Calculated properties

Calculations on zinc blende SiSn with DFT-PBEsol yield an a-axis length of 5.992 angstrom.

With DFT-PBEsol, we obtain for a B2 AlRu(110) slab (8.5 Å slab) a density of states within about 0.2 eV of the Fermi energy of 0.875 states/eV per atom.

With WC, we obtain for Si2CGe [R3m] a density of states within about 0.4 eV of the Fermi energy of 0.267 states/eV per atom.

With DFT (LDA), we obtain for CsCl-type YCu a volume of 19 Å³/atom.